## near-interfacial V_O defect containing 2 added H atoms, a-Al$_2$O$_3$ on a-SiO$_2$, depth in a-SiO$_2$ = 0.5 Å, relative to interface 1
DFT-r2SCAN results
remark: one site in one model; the same calculation in HSE06 missed its lab check
(0/-2) charge transition level above the VBM of amorphous Al$_2$O$_3$: 4.19 eV

## O vacancy in the interfacial region of orthorhombic Hf$_{0.5}$Zr$_{0.5}$O$_2$(100) on amorphous Al$_2$O$_3$, in orthorhombic Hf$_{0.5}$Zr$_{0.5}$O$_2$, 4.6 Å from interface 2, at a mixed 1Hf/2Zr coordinated site
DFT-HSE06 results
remark: one site in one model; this method missed its lab check
(+1/0) charge transition level above the VBM of amorphous Al$_2$O$_3$: 3.52 eV
(+1/0) charge transition level below the CBM of amorphous Al$_2$O$_3$: 1.91 eV
E(0/-2) − E$_v$, orthorhombic Hf$_{0.5}$Zr$_{0.5}$O$_2$: 5.14 eV
trap depth ε(0/-2) below the o-Hf$_{0.5}$Zr$_{0.5}$O$_2$ CBM: 0.43 eV
(0/-2) charge transition level above the VBM of amorphous Al$_2$O$_3$: 4.57 eV
(0/-2) charge transition level below the CBM of amorphous Al$_2$O$_3$: 0.87 eV

## near-interfacial C_i defect in an a-Al$_2$O$_3$/a-InGaZn$_4$O$_7$ stack, 0.1 Å into the amorphous Al2O3 from interface 2, bonded to 2 O + 1 Zn at charge +3, bonded to 1 Ga + 1 O + 1 Zn at charge 0
DFT-HSE06 results
remark: one site in one model; one charge is only metastable; includes a wider rearrangement of the stack; the defect moves or rebonds away from this site; this method missed its lab check
(+2/0) charge transition level above the VBM of amorphous Al$_2$O$_3$: 3.90 eV
(+2/0) charge transition level below the CBM of amorphous Al$_2$O$_3$: 1.53 eV

## near-interfacial O_i defect in an a-ZrO$_2$/a-Al$_2$O$_3$ stack, 2.7 Å into amorphous Al$_2$O$_3$ from interface 1, bonded to 1 Al + 1 O at charge +2 and to 2 Al + 1 Zr at charge -2
DFT-HSE06 results
remark: one site in one model; not converged with the cell's size; its depth differs with its charge; this method missed its lab check
(-1/-2) charge transition level above the VBM of amorphous Al$_2$O$_3$: 1.63 eV
(-1/-2) charge transition level below the CBM of amorphous Al$_2$O$_3$: 3.80 eV